Simulation summary

crystal, space group, system, method, result
tetragonal rubidium tetrafluoroaluminate (RbAlF4), P4/mbm, wavelength: 589, HSE06 with independent particles, linear absorption coefficient at a wavelength of 589 nm from HSE06 hybrid-functional bands 0 per μm; HSE06 high-frequency dielectric constant in the independent-particle approximation 1.98; HSE06 Abbe number 133.5
trigonal zirconium vanadium chloride (ZrVCl6), P-31m, wavelength: 589, HSE06 with independent particles, linear absorption coefficient at a wavelength of 589 nm from HSE06 hybrid-functional bands 0 per μm; HSE06 high-frequency dielectric constant in the independent-particle approximation 3.59